Calculated properties

compound  space group  system  expt.  theory  remark  E_vac − E_F [eV]
B2 CoAl  -  (110) slab, film thickness 10.0 Å  -  LDA  -  5.11
WMoSi4  C2/m, no. 12  (100) slab, film thickness 15.6 Å  -  GGA-PBEsol  -  4.52
RuPt  P-6m2  (11-20) surface, 6.9 Å film  -  GGA-PBEsol  -  5.10
Cr3Te2Se  P-6m2, no. 187  (11-20) slab, film thickness 3.8 Å  -  GGA-PBE  -  4.17
S  Cmmm, no. 65  (001) slab, film thickness 12.9 Å  S (Fddd): work function = 5.4 eV  r²SCAN  -  4.71
InGaSeTe  -  Cd substituting for In in a sheet, 11.1% Cd  -  GGA-PBE  doubtful  5.05
PtTe  R-3m, no. 166  2D sheet, 2 layers thick  -  LDA  -  4.78
NbO  -  film, in (110) orientation,, ~8 Å thick  -  r²SCAN  -  3.25
mackinawite (FeS)  P4/nmm  sheet, 5 layers  -  PBE+rVV10L  doubtful  4.91
PtPdF8  C2  (100) surface, 10.1 Å film  -  GGA-PBE  -  8.58
ThAg2  P6/mmm, no. 191  (10-11) slab, film thickness 10.3 Å  -  r²SCAN  -  3.47
Mo6C5  C2/m, no. 12  (110) slab, film thickness 4.4 Å  -  GGA-PBEsol  -  4.01
TiSb2  I4/mcm  (101) surface, 8.8 Å film  -  GGA-PBE  -  4.13
NbP  I4_1md, no. 109  (110) slab, film thickness 3.5 Å  -  LDA  -  4.55
fluorite-type CoSi2  -  (111) slab, film thickness 12.3 Å  CoSi2 (Fm-3m): work function = 4.62 eV (polycrystal)  GGA-PBEsol  -  5.07
L1₀-ordered AuAg  -  (110) slab, film thickness 10.3 Å  -  GGA-PBE  -  4.65
Hf2ZrSe5Te  Cm, no. 8  2D sheet, 2 layers thick  -  LDA  doubtful  5.33
CrSi2  I4/mmm, no. 139  (110) slab, film thickness 10.9 Å  CrSi2 (P6222): work function = 3.7 eV  PW91  doubtful  4.17
In2NSb  R3m, no. 160  (11-20) slab, film thickness 5.8 Å  -  GGA-PBEsol  -  4.48
HfTa2ZrNbC5  Imm2, no. 44  (010) slab, film thickness 9.0 Å  -  GGA-PBEsol  -  3.59
AuIn2  -  film, in (111) orientation,, about 11 Å thick, with silicon in place of the outermost indium  -  GGA-PBEsol  -  4.81
SnSi2CGe2  P3m1  (11-20) surface, 5.7 Å film  -  GGA-PBEsol  doubtful: the cell's symmetry or starting geometry may have kept it from a lower structure  4.82
MgAgAs-type ScAuSn  -  (110) slab, film thickness 6.9 Å  -  LDA  -  4.32
RhCo  Pmmn, no. 59  (100) slab, film thickness 5.2 Å  -  optB88-vdW  -  4.57
CoCu3  P4/mmm, no. 123  (110) slab, film thickness 3.5 Å  -  LDA  -  5.03
In  Im-3m, no. 229  (111) slab, film thickness 5.5 Å  In (tetragonal, In type, I4/mmm): work function = 4.08 eV  GGA-PBE  -  4.08
YB4  P4/mbm, no. 127  (100) slab, film thickness 10.5 Å  YB4 (phase not stated): work function = 3.45 eV (1890 K, effective work function, approximate, thermionic emission)  r²SCAN  -  3.78
YbZrSi2  Amm2, no. 38  (010) slab, film thickness 8.2 Å  -  GGA-PBE  -  3.60
Ta  Im-3m  (001) surface, 8.3 Å film  work function = 4.15 eV (single crystal, (001) face)  GGA-PBE  -  3.76
HfZrC2  R-3m, no. 166  (10-10) slab, film thickness 5.7 Å  -  GGA-PBE  -  3.90
Pd2GeSi  P4/mmm, no. 123  (110) slab, film thickness 8.6 Å  -  GGA-PBE  -  4.50
Ni3Fe  -  film, in (111) orientation,, ~10 Å thick  -  GGA-PBE  -  5.02